Calculated properties

1. amorphous Al2O3 with 7.2 OH per 100 Å² of surface, tricarbonyl(trimethylenemethane)ruthenium adsorbed on a full inhibitor layer of butylphosphonic acid (bound by BuPO3H2 + OH* → PC4H10O3* + H2O; 5.4 per nm²), lateral cell area: 1.11 nm²: transition-state theory on optB88-vdW//r2SCAN+rVV10 (remark: not checked against measurements; one patch of a glass that a learned potential made; the reference layer relaxed to a lower form; the slab has a lower form; with estimated vibrations) log10 k_des (k_des in s⁻¹) for desorption of the intact molecule at 150 °C 10.0, log10 k_des (k_des in s⁻¹) for desorption of the intact molecule at 250 °C 11.4, log10 k_des (k_des in s⁻¹) for desorption of the intact molecule at 350 °C 12.4
2. silicon (100) surface, 2×1 dimer reconstruction, with one hydrogen atom on each dimer atom, methoxo(methyl)bis(methylcyclopentadienyl)hafnium adsorbed, lateral cell area: 1.18 nm²: transition-state theory on ωB97M-V//r2SCAN+rVV10 (remark: not checked against measurements) log10 k_des (k_des in s⁻¹) for desorption of the intact molecule at 150 °C 9.7, log10 k_des (k_des in s⁻¹) for desorption of the intact molecule at 250 °C 11.5, log10 k_des (k_des in s⁻¹) for desorption of the intact molecule at 350 °C 12.6